DFT results

Crystal; Space group; Method; Average distance from the Cd site to its 2 nearest neighbors [angstrom]
SnCdO2; Cm; rev-vdW-DF2; 2.320
Sn3CdO4; C2/m; rev-vdW-DF2; 2.286